First-principles data

crystal	space group	system	method	volume per atom [Å³/atom]
SnHfSr<sub>2</sub>O<sub>6</sub>	P4/mmm, #123	at 6 GPa	DFT (PBE)	13.7